Relaxed structures from a DFT study of WCl5 adsorbed on Si-terminated tetragonal WSi2(112) precovered with 5.6 I per nm²

They can include metastable forms and reference structures, such as a clean host or a free molecule. Learned potentials proposed many of the starting structures, and made any amorphous part.

A slab (Cl5I7Si60W25, net moment 1.3 μB), relaxed in rev-vdW-DF2 with the first 48 atoms held:
97
Lattice="12.8777 0 0 -3.2607 9.6582 0 0 0 30" pbc="T T F"
Si 3.079 3.092 6
Si 9.518 3.092 6
Si -0.154 6.311 6
Si 6.285 6.311 6
Si 3.051 9.531 6
Si 9.49 9.531 6
Si 5.51 2.3 6.67
Si 11.949 2.3 6.67
Si 2.276 5.519 6.67
Si 8.715 5.519 6.67
Si -0.957 8.739 6.67
Si 5.482 8.739 6.67
W 1.479 1.485 7.321
W 7.918 1.485 7.321
W 4.685 4.705 7.321
W 11.124 4.705 7.321
W 1.451 7.924 7.321
W 7.89 7.924 7.321
Si 3.887 0.671 7.973
Si 10.326 0.671 7.973
Si 0.654 3.89 7.973
Si 7.093 3.89 7.973
Si 3.86 7.109 7.973
Si 10.299 7.109 7.973
Si 3.085 3.098 8.643
Si 9.524 3.098 8.643
Si -0.148 6.317 8.643
Si 6.29 6.317 8.643
Si 3.057 9.537 8.643
Si 9.496 9.537 8.643
W 5.493 2.283 9.294
W 11.932 2.283 9.294
W 2.26 5.503 9.294
W 8.699 5.503 9.294
W -0.973 8.722 9.294
W 5.465 8.722 9.294
Si 1.462 1.468 9.946
Si 7.901 1.468 9.946
Si 4.668 4.688 9.946
Si 11.107 4.688 9.946
Si 1.435 7.907 9.946
Si 7.874 7.907 9.946
Si 3.893 0.676 10.616
Si 10.332 0.676 10.616
Si 0.66 3.896 10.616
Si 7.099 3.896 10.616
Si 3.866 7.115 10.616
Si 10.304 7.115 10.616
W 3.083 3.091 11.274
W 9.519 3.077 11.277
W -0.166 6.326 11.283
W 6.278 6.319 11.26
W 3.063 9.521 11.272
W 9.474 9.538 11.287
Si 5.525 2.266 11.89
Si 11.921 2.29 11.892
Si 2.265 5.529 11.869
Si 8.712 5.543 11.881
Si 5.519 8.694 11.867
Si -0.973 8.724 11.997
Si 1.445 1.514 12.588
Si 7.872 1.539 12.678
Si 4.678 4.692 12.678
Si 1.445 7.96 12.674
Si 11.075 4.684 12.798
Si 7.829 7.895 12.824
W 0.68 3.895 13.127
W 7.099 3.932 13.134
W 3.924 0.746 13.182
W 3.861 7.109 13.174
W 10.259 7.102 13.172
W 10.403 0.709 13.293
Si 0.039 6.194 13.804
Si 3.025 3.079 13.861
Si 9.414 3.124 13.886
Si 6.156 6.296 13.897
Si 9.502 9.477 13.871
Si 4.938 9.236 14.156
Si 2.63 9.278 14.343
Si 5.436 2.593 14.479
Si 11.782 2.727 14.509
Si 2.458 5.42 14.456
Si 8.487 5.763 14.488
Si 2.085 0.334 14.786
I -1.273 7.128 15.758
I 9.768 0.005 16.11
Cl 2.04 5.016 16.614
I 5.445 2.91 16.945
I 11.428 3.249 16.957
I 8.34 5.883 17.003
I 2.136 8.835 16.983
I 1.752 1.092 17.142
Cl 4.809 6.583 17.247
W 2.907 6.524 18.502
Cl 0.669 6.559 19.074
Cl 3.384 4.588 19.628
Cl 3.646 7.858 20.185

A slab (Cl5I7Si60W25), relaxed in rev-vdW-DF2 with the first 48 atoms held:
97
Lattice="12.8777 0 0 -3.2607 9.6582 0 0 0 30" pbc="T T F"
Si 3.079 3.092 6
Si 9.518 3.092 6
Si -0.154 6.311 6
Si 6.285 6.311 6
Si 3.051 9.531 6
Si 9.49 9.531 6
Si 5.51 2.3 6.67
Si 11.949 2.3 6.67
Si 2.276 5.519 6.67
Si 8.715 5.519 6.67
Si -0.957 8.739 6.67
Si 5.482 8.739 6.67
W 1.479 1.485 7.321
W 7.918 1.485 7.321
W 4.685 4.705 7.321
W 11.124 4.705 7.321
W 1.451 7.924 7.321
W 7.89 7.924 7.321
Si 3.887 0.671 7.973
Si 10.326 0.671 7.973
Si 0.654 3.89 7.973
Si 7.093 3.89 7.973
Si 3.86 7.109 7.973
Si 10.299 7.109 7.973
Si 3.085 3.098 8.643
Si 9.524 3.098 8.643
Si -0.148 6.317 8.643
Si 6.29 6.317 8.643
Si 3.057 9.537 8.643
Si 9.496 9.537 8.643
W 5.493 2.283 9.294
W 11.932 2.283 9.294
W 2.26 5.503 9.294
W 8.699 5.503 9.294
W -0.973 8.722 9.294
W 5.465 8.722 9.294
Si 1.462 1.468 9.946
Si 7.901 1.468 9.946
Si 4.668 4.688 9.946
Si 11.107 4.688 9.946
Si 1.435 7.907 9.946
Si 7.874 7.907 9.946
Si 3.893 0.676 10.616
Si 10.332 0.676 10.616
Si 0.66 3.896 10.616
Si 7.099 3.896 10.616
Si 3.866 7.115 10.616
Si 10.304 7.115 10.616
W 9.491 9.514 11.242
W 3.076 3.095 11.289
W 9.511 3.115 11.308
W 6.284 6.294 11.267
W 3.07 9.525 11.251
W -0.165 6.313 11.355
Si 5.509 2.303 11.878
Si 11.92 2.266 11.91
Si 8.635 5.594 11.867
Si -0.982 8.698 11.925
Si 5.488 8.737 11.883
Si 2.287 5.479 12.077
Si 7.927 1.471 12.614
Si 11.296 4.617 12.56
Si 1.504 1.452 12.701
Si 4.674 4.684 12.739
Si 1.479 7.903 12.666
Si 7.873 7.924 12.752
W 3.916 0.649 13.091
W 10.337 0.694 13.165
W 0.675 3.826 13.203
W 3.928 7.178 13.161
W 7.093 3.794 13.272
W 10.285 7.184 13.322
Si 6.228 6.408 13.831
Si 3.062 9.462 13.817
Si 9.505 9.553 13.777
Si 3.247 2.96 13.882
Si 9.428 4.655 13.884
Si -0.167 6.108 14.09
Si 5.664 1.98 14.519
Si -0.697 2.109 14.534
Si 5.7 8.729 14.527
Si -0.697 8.83 14.525
Si 9.12 2.449 14.584
Si 1.851 4.28 15.294
Cl 9.343 7.171 15.633
I 3.168 6.415 15.685
I 6.668 4.976 15.876
W -1.232 7.058 16.238
Cl -1.466 4.754 16.477
Cl -1.284 9.523 16.566
I 12.013 1.336 16.915
I 5.216 1.53 16.954
I 5.729 8.452 17.037
I 8.742 2.539 17.09
Cl 0.669 7.179 17.529
I 1.957 3.63 17.673
Cl -2.335 7.132 18.41

A slab (Cl5I7Si60W25, net moment 1.4 μB), relaxed in rev-vdW-DF2 with the first 48 atoms held:
97
Lattice="12.8777 0 0 -3.2607 9.6582 0 0 0 30" pbc="T T F"
Si 3.079 3.092 6
Si 9.518 3.092 6
Si -0.154 6.311 6
Si 6.285 6.311 6
Si 3.051 9.531 6
Si 9.49 9.531 6
Si 5.51 2.3 6.67
Si 11.949 2.3 6.67
Si 2.276 5.519 6.67
Si 8.715 5.519 6.67
Si -0.957 8.739 6.67
Si 5.482 8.739 6.67
W 1.479 1.485 7.321
W 7.918 1.485 7.321
W 4.685 4.705 7.321
W 11.124 4.705 7.321
W 1.451 7.924 7.321
W 7.89 7.924 7.321
Si 3.887 0.671 7.973
Si 10.326 0.671 7.973
Si 0.654 3.89 7.973
Si 7.093 3.89 7.973
Si 3.86 7.109 7.973
Si 10.299 7.109 7.973
Si 3.085 3.098 8.643
Si 9.524 3.098 8.643
Si -0.148 6.317 8.643
Si 6.29 6.317 8.643
Si 3.057 9.537 8.643
Si 9.496 9.537 8.643
W 5.493 2.283 9.294
W 11.932 2.283 9.294
W 2.26 5.503 9.294
W 8.699 5.503 9.294
W -0.973 8.722 9.294
W 5.465 8.722 9.294
Si 1.462 1.468 9.946
Si 7.901 1.468 9.946
Si 4.668 4.688 9.946
Si 11.107 4.688 9.946
Si 1.435 7.907 9.946
Si 7.874 7.907 9.946
Si 3.893 0.676 10.616
Si 10.332 0.676 10.616
Si 0.66 3.896 10.616
Si 7.099 3.896 10.616
Si 3.866 7.115 10.616
Si 10.304 7.115 10.616
W 3.081 3.093 11.27
W 9.518 3.076 11.279
W -0.168 6.332 11.29
W 6.279 6.315 11.258
W 3.062 9.524 11.258
W 9.479 9.535 11.284
Si 5.52 2.263 11.884
Si 11.921 2.289 11.894
Si 2.261 5.532 11.883
Si 8.711 5.537 11.87
Si 5.52 8.685 11.875
Si -0.966 8.722 11.999
Si 1.452 1.512 12.584
Si 7.869 1.561 12.651
Si 4.667 4.703 12.683
Si 1.468 7.987 12.703
Si 11.077 4.683 12.802
Si 7.834 7.892 12.784
W 0.673 3.888 13.122
W 7.097 3.934 13.141
W 3.93 0.757 13.196
W 3.856 7.108 13.169
W 10.246 7.102 13.182
W 10.411 0.699 13.281
Si 3.004 3.1 13.848
Si 0.074 6.184 13.807
Si 9.422 3.113 13.89
Si 6.145 6.305 13.905
Si 9.515 9.481 13.866
Si 4.854 9.292 14.104
Si 5.404 2.629 14.445
Si 8.481 5.724 14.432
Si 11.795 2.696 14.512
Si 2.455 5.439 14.536
Si 2.547 9.27 14.532
Si 2.091 0.346 14.793
I -1.251 7.117 15.754
I 6.647 9.394 15.997
Cl 4.941 3.06 16.589
Cl 7.994 2.344 17.018
I 11.474 3.159 16.969
I 2.108 5.22 16.996
I 8.295 5.853 17.033
I 2.418 9.011 17.019
I 1.804 1.016 17.177
W 6.755 3.664 18.385
Cl 5.362 5.418 18.808
Cl 5.693 2.083 19.629
Cl 8.312 3.995 20.017

A slab (Cl5I7Si60W25, net moment 1.1 μB), relaxed in rev-vdW-DF2 with the first 48 atoms held:
97
Lattice="12.8777 0 0 -3.2607 9.6582 0 0 0 30" pbc="T T F"
Si 3.079 3.092 6
Si 9.518 3.092 6
Si -0.154 6.311 6
Si 6.285 6.311 6
Si 3.051 9.531 6
Si 9.49 9.531 6
Si 5.51 2.3 6.67
Si 11.949 2.3 6.67
Si 2.276 5.519 6.67
Si 8.715 5.519 6.67
Si -0.957 8.739 6.67
Si 5.482 8.739 6.67
W 1.479 1.485 7.321
W 7.918 1.485 7.321
W 4.685 4.705 7.321
W 11.124 4.705 7.321
W 1.451 7.924 7.321
W 7.89 7.924 7.321
Si 3.887 0.671 7.973
Si 10.326 0.671 7.973
Si 0.654 3.89 7.973
Si 7.093 3.89 7.973
Si 3.86 7.109 7.973
Si 10.299 7.109 7.973
Si 3.085 3.098 8.643
Si 9.524 3.098 8.643
Si -0.148 6.317 8.643
Si 6.29 6.317 8.643
Si 3.057 9.537 8.643
Si 9.496 9.537 8.643
W 5.493 2.283 9.294
W 11.932 2.283 9.294
W 2.26 5.503 9.294
W 8.699 5.503 9.294
W -0.973 8.722 9.294
W 5.465 8.722 9.294
Si 1.462 1.468 9.946
Si 7.901 1.468 9.946
Si 4.668 4.688 9.946
Si 11.107 4.688 9.946
Si 1.435 7.907 9.946
Si 7.874 7.907 9.946
Si 3.893 0.676 10.616
Si 10.332 0.676 10.616
Si 0.66 3.896 10.616
Si 7.099 3.896 10.616
Si 3.866 7.115 10.616
Si 10.304 7.115 10.616
W 3.056 9.537 11.249
W 9.486 9.532 11.244
W 3.063 3.097 11.275
W 9.521 3.092 11.251
W -0.148 6.298 11.259
W 6.297 6.314 11.268
Si 5.525 2.299 11.878
Si 11.891 2.338 11.88
Si 2.265 5.513 11.886
Si 8.723 5.52 11.898
Si -0.993 8.742 11.909
Si 5.485 8.727 11.883
Si 1.562 1.426 12.663
Si 7.904 7.928 12.673
Si 7.895 1.455 12.769
Si 4.685 4.683 12.802
Si 11.089 4.664 12.809
Si 1.444 7.897 12.765
W 3.94 0.692 13.144
W 7.124 3.904 13.14
W 3.882 7.133 13.125
W 10.326 0.66 13.165
W 10.328 7.133 13.177
W 0.697 3.949 13.251
Si -0.158 6.279 13.839
Si 3.104 3.035 13.883
Si 9.49 2.978 13.902
Si 6.285 6.288 13.882
Si 3.023 9.486 13.864
Si -0.364 1.63 14.085
Si 5.602 2.34 14.499
Si 8.934 5.364 14.505
Si 2.566 5.472 14.492
Si -0.607 8.593 14.511
Si 5.434 8.816 14.502
Si 9.17 8.981 14.527
I -0.054 3.286 15.997
I 5.494 2.403 16.984
I 9.088 4.999 16.979
I 2.704 5.52 16.974
I -0.258 8.447 16.972
I 8.764 8.94 16.984
I 4.955 8.987 16.954
Cl 10.498 2.124 19.134
Cl 1.536 1.998 19.199
Cl -0.356 4.605 19.457
W -0.429 2.399 20.216
Cl 12.364 0.189 20.916
Cl -0.441 3.114 22.34

A slab (I7Si60W24), relaxed in rev-vdW-DF2 with the first 48 atoms held:
91
Lattice="12.8777 0 0 -3.2607 9.6582 0 0 0 30" pbc="T T F"
Si 3.079 3.092 6
Si 9.518 3.092 6
Si -0.154 6.311 6
Si 6.285 6.311 6
Si 3.051 9.531 6
Si 9.49 9.531 6
Si 5.51 2.3 6.67
Si 11.949 2.3 6.67
Si 2.276 5.519 6.67
Si 8.715 5.519 6.67
Si -0.957 8.739 6.67
Si 5.482 8.739 6.67
W 1.479 1.485 7.321
W 7.918 1.485 7.321
W 4.685 4.705 7.321
W 11.124 4.705 7.321
W 1.451 7.924 7.321
W 7.89 7.924 7.321
Si 3.887 0.671 7.973
Si 10.326 0.671 7.973
Si 0.654 3.89 7.973
Si 7.093 3.89 7.973
Si 3.86 7.109 7.973
Si 10.299 7.109 7.973
Si 3.085 3.098 8.643
Si 9.524 3.098 8.643
Si -0.148 6.317 8.643
Si 6.29 6.317 8.643
Si 3.057 9.537 8.643
Si 9.496 9.537 8.643
W 5.493 2.283 9.294
W 11.932 2.283 9.294
W 2.26 5.503 9.294
W 8.699 5.503 9.294
W -0.973 8.722 9.294
W 5.465 8.722 9.294
Si 1.462 1.468 9.946
Si 7.901 1.468 9.946
Si 4.668 4.688 9.946
Si 11.107 4.688 9.946
Si 1.435 7.907 9.946
Si 7.874 7.907 9.946
Si 3.893 0.676 10.616
Si 10.332 0.676 10.616
Si 0.66 3.896 10.616
Si 7.099 3.896 10.616
Si 3.866 7.115 10.616
Si 10.304 7.115 10.616
W 3.078 3.091 11.276
W 9.52 3.078 11.278
W -0.163 6.32 11.277
W 6.276 6.319 11.257
W 3.062 9.521 11.256
W 9.475 9.539 11.289
Si 5.519 2.263 11.894
Si 11.922 2.289 11.891
Si 2.264 5.532 11.873
Si 8.714 5.543 11.879
Si 5.524 8.689 11.875
Si -0.969 8.722 11.995
Si 1.451 1.514 12.595
Si 7.864 1.563 12.646
Si 4.674 4.688 12.682
Si 1.461 7.969 12.694
Si 11.075 4.687 12.811
Si 7.827 7.896 12.822
W 7.096 3.938 13.136
W 3.925 0.739 13.191
W 0.684 3.9 13.153
W 3.871 7.113 13.168
W 10.259 7.103 13.174
W 10.401 0.71 13.287
Si 0.034 6.224 13.8
Si 3.04 3.065 13.875
Si 9.409 3.128 13.886
Si 6.157 6.301 13.893
Si 9.497 9.479 13.872
Si 4.811 9.316 14.104
Si 2.465 5.418 14.364
Si 5.45 2.571 14.49
Si 11.769 2.702 14.495
Si 8.469 5.783 14.483
Si 2.511 9.215 14.531
Si 2.085 0.306 14.787
I -1.3 7.133 15.768
I 6.438 9.645 16.06
I 11.46 3.24 16.947
I 2.32 8.433 16.942
I 5.463 2.813 16.971
I 8.236 5.926 16.994
I 1.802 1.077 17.148
